Simulation summary

TASK predicts that Ga on In's site near the interface of amorphous HfO2 on amorphous In2O3 (3.1 Å into the amorphous In2O3 from interface 1) (remark: one site in one model; a metastable level in HSE06; the glass itself may hold the carrier; involves a charge at which the stack's own anions bond to each other; the same calculation in HSE06 missed its lab check) has a (+2/+1) charge transition level above the a-In$_{2}$O$_{3}$ VBM of 1.08 eV.